Simulation summary

Task: estimate the result of a mean-field microkinetic model on r2SCAN+rVV10//rev-vdW-DF2 (worse than guessing on published processes) for two-step (AB) thermal ALD of W on single-crystal W(110), A = W(C6H6)2, B = HCHO (doses: 10 Pa for 2 s then 100 Pa for 10 s, with 5 s purges) (remark: this model missed its lab check; the model has no sink for the precursor's carbon, so any that stays limits growth; saturation is unsure, as dense layers rebuild the surface; no growth of W, with solid C favoured; that may be false, as this functional puts deposition too far uphill).
Answer: net W atom uptake per ALD cycle at 200 °C 0.00 atoms/nm², net W atom uptake per ALD cycle at 300 °C 0.00 atoms/nm² and net W atom uptake per ALD cycle at 400 °C 0.00 atoms/nm²